Computed values

We ran BEEF-vdW + harmonic transition-state theory on rescaled rev-vdW-DF2 geometries and vibrations on bulkward diffusion of F at ε-TaN(10-11) (N termination) (1.2 F atoms/nm², from its most stable site on the surface to that up to 2.15 Å deep) (remark: not checked against measurements; rough, as the saddle is mainly a motion of other atoms; the saddle leads to a state with a displaced host atom) and found that its lg(k/s⁻¹) at 200 °C is -41.0, its lg(k/s⁻¹) at 300 °C is -31.8 and its lg(k/s⁻¹) at 400 °C is -25.2.

When a Ga atom (bonded to 4 O; 2.91 Å from the defect) at an O vacancy (charge +2; the missing O was bonded to 2 Ga and 1 Zn; nearest metals Zn at 2.6 Å, Ga at 2.9 Å, Ga at 3.0 Å, Zn at 3.1 Å and Zn at 3.2 Å) in amorphous In-Ga-Zn oxide (In:Ga:Zn = 1:1:2) is calculated with LAK on r2SCAN geometries (remark: such values missed their lab check; a learned potential made the glass; includes a lasting rearrangement of the glass), the C_Q(⁷¹Ga) is 35.3 MHz.

We ran ωB97X-D3(BJ) on the reactant complex of the gas-phase abstraction Ru(dmbd)(CO)3 + F → Ru(CH3C(CH2)C(CH2)CH2)(CO)3 + HF (doublet; dmbd: 2,3-dimethylbutadiene) and found that its entropy change from the isolated reactants at 298 K and 1 bar is -110.7 J/(mol K), its ruthenium–fluorine interatomic distance for the additional bond joining the reactants is 2.07 Å, its Ru-F Mayer bond order (extra bond between the reactants) is 0.56, its Hirshfeld partial charge summed over the first reactant's atoms is 0.39 e and its spin density summed over the first reactant's atoms is 0.96.

When an O atom (of a hydroxyl; neighbours In at 2.23 Å (which has 5 O), In at 2.23 Å (5 O), In at 2.27 Å (6 O); H at 0.988 Å; 0.99 Å from the defect) at interstitial H (charge +1; as a hydroxyl; nearest metals In at 2.6 Å, In at 2.8 Å, In at 2.9 Å, In at 2.9 Å and In at 3.1 Å) in amorphous In-Zn oxide (In:Zn = 5:1) (1 eV broadening, energy scale calibrated to ZnO's measured peak) is calculated with r2SCAN with half a core hole (remark: not checked against measurements; a learned potential made the glass), the X-ray absorption cross-section σ at O K-edge peak 1 of 3 is 0.75 Mb, the O K-edge absorption cross section at the 2nd of 3 peaks is 1.28 Mb and the O K-edge XANES peak cross-section (peak 3 of 3) is 0.54 Mb.

When gaseous W(CO)5(thf) (name: pentacarbonyl(tetrahydrofuran)tungsten) is calculated with binary-encounter-Bethe (BEB) theory on G0W0 levels//ωB97X-D3(BJ) (remark: not checked against measurements), the electron-impact TICS at 50 eV is 31.5 Å², the electron-impact TICS at 70 eV is 34.1 Å², the electron-impact TICS at 100 eV is 33.9 Å², the electron-impact TICS at 200 eV is 27.9 Å², the electron-impact TICS at 500 eV is 16.9 Å² and the electron-impact TICS at 1000 eV is 10.4 Å².

We ran ωB97M-V/SMD//B3LYP-D4 on Ge-H bond scission in GeH3-H by HF2⁻ with NH4⁺ in water (3 further explicit waters, etchant at 1 mol/L, its parts already together, direct path with no adduct) (remark: this method missed its lab check; ωB97M-V's barriers for Ge and SiGe are far above those from measured etch rates) and found that its Gibbs free energy barrier at 25 °C (largest rise from the reactants or any preceding minimum) is 127.5 kJ mol⁻¹ and its log10(k_Eyring/s⁻¹) per bond at 25 °C with 1 mol/L pre-associated etchant is -9.5.

When the reaction Si-O + CH3OH → Si-OCH3 + H-O of one molecule with one Si-O bond in BPSG oxide with atomic ratios B/Si = 3/14 and P/Si = 2/14 (simulation cell Si28B6P4O75) (at one 1.62 Å bond picked as typical, with the attacked Si bonded to 4 O, and the leaving O to 2 Si at an angle of 143° to the bond) is calculated with PBE0-D3(BJ) on r2SCAN+rVV10 geometries (remark: the glass is a bond-switching model), the computed Γ-point band gap of the cell before the molecule is introduced is 7.73 eV, the computed HOMO–LUMO gap of the reactant-complex cell at Γ is 7.15 eV, the computed zone-center band gap of the transition-state supercell is 7.78 eV and the computed band gap E_g of the simulation cell (Γ point, product) is 7.77 eV.

When the gas-phase dissociative ionization e⁻ + TiH(NHMe)3 → TiH(NHMe)2 + NHMe⁺ (rearranged) + 2 e⁻ is calculated with CCSD(T)//ωB97X-D3(BJ) (remark: not checked against measurements), the 0 K thermochemical threshold energy is 9.85 eV.

When a PKA on the N sublattice of GaN (gallium(III) nitride) in P6_3mc (wurtzite structure, bonded to 4 Ga, 192-atom cell at 0 K, kicked about 3° off [11-20], 38° from pointing at a bonded neighbour, on a line that passes 0.2 Å from the N atom 3.2 Å ahead) is calculated with r2SCAN molecular dynamics (remark: not checked against measurements; may be off, as a trajectory didn't conserve energy well; from the kinematics of one head-on collision with a free atom), the lowest Xe ion impact energy that can deliver the threshold recoil for any residual damage is 43.1 eV and the E_min of electrons to transfer E_d (any surviving defect) is 88.1 keV.

We ran ωB97M-V/SMD//B3LYP-D4 on the breaking of the Si-N bond by HF2⁻(aq) in SiN_x modeled as the cluster Si(OH)3-NH2 (2 further explicit waters, etchant at 1 mol/L, associative path) (remark: this method missed its lab check; the change with temperature is unreliable; ωB97M-V's Si-N barriers are far below those from measured etch rates) and found that its Gibbs free energy barrier at 80 °C (largest rise from the reactants or any preceding minimum) is 49.8 kJ mol⁻¹ and its log10(k_Eyring/s⁻¹) per bond at 80 °C with 1 mol/L etchant is 5.5.

We ran RPBE//rev-vdW-DF2 on the reaction MoF5* → MoF4* + F* on Mo(110) precovered with 14.3 Al per nm² (1.12 nm² cell) (remark: the top lies below the separated reactants or products) and found that its E_TS relative to the gas-phase reactant is -2.13 eV and its change in transition-state energy from the clean surface, with both energies relative to the gas is 0.36 eV.

We ran PBEsol on wurtzite-type GaN with strontium substituted on 12.5% and hafnium on 12.5% of the cation sites (stress-free, one quasi-random Ga36Sr6Hf6N48 cell, uniform polarization reversal through the layered hexagonal structure) (remark: not checked against measurements) and found that its activation barrier for ferroelectric switching is 302.8 meV per formula unit, its E_reversed − E_initial (dopants fixed in place) is -4.6 meV per formula unit and its spontaneous polarization P_s (half the switched charge along c) is 118.3 μC/cm².

When N_S at the (111) intrinsic stacking fault in ZnS (zinc(II) sulfide) in F-43m (charge -1) is calculated with r2SCAN (remark: not checked against measurements), the dopant segregation energy at the site closest to the fault plane, taken from the side of the polar fault with the lower dopant energy, negative values meaning segregation is favored is 0.035 eV and the minimum segregation energy over sites near the planar fault, for the side of the polar fault on which the defect has the lower energy, negative if bound to the fault is 0.009 eV.

When interstitial hydrogen in amorphous indium gallium oxide (In:Ga = 2:1) (180-atom sample no. 7, Fermi level at the conduction band minimum, against ½H2) is calculated with DD-PBE0 (remark: a learned potential made the glass; not checked against measurements), the formation energy of a hydroxyl with two nearby trapped electrons at the most stable site in charge state -1 is 0.26 eV.

We ran TASK on r2SCAN geometries on the F-43m phase of AlP with Te-for-P substitution at 6.25% of the P positions (doping level 1.5×10²¹ cm⁻³) (periodic array of neutral dopants, at the undoped r2SCAN lattice, no spin-orbit coupling) (remark: not checked against measurements) and found that its doped-to-undoped band velocity ratio at the Fermi surface, corrected for supercell band folding is 1.07, its retained spectral weight (unfolded band, Fermi surface) is 84 %, its Te-projected weight of the band at E_F is 4.8 % and its contribution of the replaced host atom to the band at the Fermi surface before doping is 2.9 %.

We ran transition-state theory on r2SCAN+rVV10 on the reaction Si-O + NH3 → Si-NH2 + H-O of one molecule with one Si-O bond in glassy ZrSiO4 (at one 1.67 Å bond picked for a low transition state, with the attacked Si bonded to 4 O, and the leaving O to 1 Si and 2 Zr at angles of 98° and 105° to the bond) (remark: not checked against measurements; a learned potential made the glass; other bonds change too; the search is unsure in glasses with a metal; includes the molecule's move from another atom, where it may react more easily; a higher saddle may lie on the way; no tunnelling or back reaction) and found that its base-10 logarithm of the unimolecular rate constant in s⁻¹ for reaction of the pre-reactive complex at 400 °C is 5.3 and its base-10 logarithm of the unimolecular rate constant in s⁻¹ for reaction of the pre-reactive complex at 900 °C is 8.7.

We ran r2SCAN on a freestanding 1.25-nm-thick (110)-oriented thin film of OsSi (osmium monosilicide) in Pm-3m (6 atomic layers) (remark: this method missed its lab check on elements' work functions) and found that its work function is 5.06 eV.

When the reaction Pt(CH2CHCH2)2* → Pt(CH2CHCH2)* + CH2CHCH2* on Si-terminated PtSi(011) (axes b < a < c) precovered with 3.8 CH2CHCH2 per nm² (1.58 nm² cell) is calculated with harmonic transition-state theory on optB88-vdW//rev-vdW-DF2 (remark: the same calculation in rev-vdW-DF2 missed its lab check on clean surfaces' barriers; the layer rearranges into a higher form than its reference, and a lower one may exist; any barrier to entering the layer is left out; no saddle, and the path may rise further; may be too fast, as any rise to the separated fragments isn't counted), the log10 γ (reaction probability per gas-phase collision with the surface, no blocking by the layer, 300 °C) is 0.0.

We ran PBEsol ΔSCF on r2SCAN+rVV10 geometries on an F atom (bonded to Al of the surface) of reacted ClF3 (split into Cl (on Al) and 3 × F (on Al)) on bare Al(111) (coverage 0.91 per nm²) (remark: its lab check passed, but had no case like this; other products may be lower) and found that its E_B(F 1s) (E_F = 0, calibrated to one experimental line) is 684.78 eV.

We ran RPBE//rev-vdW-DF2 on the reaction N2O* → NO* + N* on Rh(111) precovered with 6.0 Cl per nm² (1.01 nm² cell) (remark: the barrier may be too high, as the path starts above the reactants' lowest state) and found that its activation barrier relative to the adsorbed reactant is 0.89 eV, its reverse activation energy relative to the separately adsorbed products is 1.40 eV, its E_TS relative to the gas-phase reactant is 0.93 eV and its change in transition-state energy from the clean surface, with both energies relative to the gas is 0.34 eV.

We ran transition-state theory on r2SCAN+rVV10 on the reaction Si-O + H2 → Si-H + H-O of one molecule with one Si-O bond in amorphous SiOₓ with x = 1.5 (modelled as Si44O66) (at one 1.6 Å bond picked as typical, with the attacked Si bonded to 4 O, and the leaving O to 2 Si at an angle of 156° to the bond) (remark: not checked against measurements; the glass is a bond-switching model; the attacked bond doesn't fully break; a higher saddle may lie on the way; no tunnelling or back reaction) and found that its log₁₀(k_0/s⁻¹) at 25 °C, with the zero-point term absorbed into the prefactor k_0 is 12.2, its base-10 logarithm of the unimolecular rate constant in s⁻¹ for reaction of the pre-reactive complex at 400 °C is -5.4, its lg r at 400 °C (reaction frequency r per bond in s⁻¹, gas uptake equilibrated at 1 bar) is -13.0, its log₁₀(k_0/s⁻¹) at 400 °C, with the zero-point term absorbed into the prefactor k_0 is 12.1, its base-10 logarithm of the unimolecular rate constant in s⁻¹ for reaction of the pre-reactive complex at 900 °C is 1.9 and its lg r at 900 °C (reaction frequency r per bond in s⁻¹, gas uptake equilibrated at 1 bar) is -4.7.

We ran rev-vdW-DF2 on the band of the Hf-O stretch of O bonded to Ga and Hf (mixed with the Ga-O stretch of O bonded to Ga and Hf; one mode per cell) at the reacting site after the step O-H* + HfCl4 → O-HfCl3* + HCl on a-InGaZnO4 with 6.9 surface OH sites per nm² (1.2 nm² cell) (remark: one small patch, and a learned potential made the glass; the product may have lower forms) and found that its ⟨d⟩ of the stretching bonds is 1.877 Å.

When Be on C's site in 4H-SiC in P63mc (4H polytype, charge +3, spin 1/2, on the quasi-cubic site of C, about C1 symmetry, nucleus: Si with 3 C at 1.85 to 1.88 Å, with the most spin) is calculated with HSE06 (remark: the isotropic part lacks core polarization), the Si-29 contact hyperfine constant is -148 MHz and the anisotropic ²⁹Si hyperfine constant b (A∥ = a + 2b) is -27.6 MHz.

We ran DD-PBE0 on HSE06 geometries on Nb on Hf's site next to a vacancy of O in monoclinic HfO2 in P21/c (charge -3, spin 1, on the O site with 3 Hf at a mean 2.08 Å, about C1 symmetry, nucleus: O with 3 Hf at 2.04 to 2.24 Å and 1 Nb at 2.23 Å, 2.23 Å from the atom with the most spin) (remark: the ground state is unsure) and found that its a_iso(¹⁷O) is -0.32 MHz, its A_dip(¹⁷O) (A∥ = A_iso + 2A_dip) is -2.50 MHz, its ¹⁷O nuclear quadrupole coupling e²Qq/h is -1.31 MHz and its ∫(ρ↑ − ρ↓) dV over the atom's Voronoi cell is 0.079 electrons.

When a regular Si-Si bond with added F near the interface of SiO2 on Si0.75Ge0.25(001) strained to Si (1.6 Å into the Si0.75Ge0.25 from interface 1) is calculated with r2SCAN (remark: one site in one model; its depth differs with its charge; not checked against measurements), the ΔE_b (positive if bound) with respect to F_i 8.4 Å deep in the Si0.75Ge0.25, E_F = E_CBM(Si0.75Ge0.25) is 1.19 eV.

We ran HSE06 on Al replacing Zr next to Cl replacing O in monoclinic zirconium oxide in P2_1/c (charge -1, spin 1/2, on the O site with 3 Zr at a mean 2.09 Å, about C1 symmetry, nucleus: Zr with 6 O at 2.11 to 2.29 Å and 1 Cl at 2.52 Å, with the most spin) (remark: hardly checked against measurements for such a metal; much of the isotropic part may be the PAW potential's error; the isotropic part is numerically unsure by about 3 MHz; the orbital term is left out, and may be large; the isotropic part lacks core polarization) and found that its isotropic ⁹¹Zr HFCC is 57.5 MHz.

We ran rev-vdW-DF2 on Zn(C2H5)2 adsorbate on the bare Ru(10-10) surface (coverage 1.09 per nm², intact) (remark: the same calculation in r2SCAN+rVV10 missed its lab check; at best metastable, as a reacted form is lower in r2SCAN+rVV10) and found that its binding energy to the surface (negative if bound) is -2.53 eV.

We ran DD-r2SCAN on Zn on In's site next to a vacancy of In in bixbyite In2O3 in Ia-3 (on the In site with 6 O neighbours at a mean 2.18 Å and the In site with 6 O neighbours at a mean 2.19 Å, net spin 0 μB at charge -2 and 1 μB at charge -3, in a metastable form at charge -2) (remark: one charge is never the lowest (negative U); a lower electronic state was found; the pair isn't bound at some charges; one vibration describes it poorly; from an extrapolated curve; such values missed their lab check) and found that its Huang–Rhys factor on the q = -3 potential energy surface, starting from the q = -2 structure is 120.

When an isolated Au adatom on monolayer WS2 under 3% biaxial tensile strain is calculated with transition-state theory on r2SCAN+rVV10 (remark: this method missed its lab check on barriers; the prefactor is assumed, and may be tenfold off), the site-to-site jump frequency per path along the easiest direction at 25 °C is 1.3e+11 s⁻¹ and the site-to-site jump frequency per path along the easiest direction at 100 °C is 3.6e+11 s⁻¹.

We ran LAK on r2SCAN geometries on an O atom (bonded to 3 Zn; to 4 Zn without the defect; 1.65 Å from the defect) at interstitial H (charge +1; as a hydroxyl; nearest metals Zn at 2.4 Å, Zn at 2.5 Å, In at 2.6 Å, In at 2.9 Å and Zn at 2.9 Å) in amorphous In-Zn-O with In:Zn = 1:3 (remark: such values missed their lab check; a learned potential made the glass; includes a lasting rearrangement of the glass) and found that its ¹⁷O C_Q is 3.49 MHz.

When Ge replacing Al next to Mg replacing Al in wurtzite aluminium nitride in P6_3mc (charge +1, spin 1/2, about Cs symmetry, nucleus: Al with 4 N at 1.87 to 1.91 Å, 1.91 Å from the atom with the most spin) is calculated with HSE06, the ²⁷Al quadrupolar coupling constant is 5.66 MHz, the asymmetry parameter η is 0.17, the ∫(ρ↑ − ρ↓) dV over the atom's Voronoi cell is -0.003 electrons, the site-projected net spin of s character (PAW sphere) is -0.003 electrons, the p-projected spin magnetization within the atom's PAW sphere is -0.005 electrons and the integrated d spin density inside the atomic PAW sphere is 0.004 electrons.

We ran r2SCAN+rVV10 on EtCOOH adsorbed on Si(111), with one H on each top Si atom (coverage 0.87 per nm², intact) and found that its minimum non-bonding H···H separation, adsorbate to surface is 1.97 Å.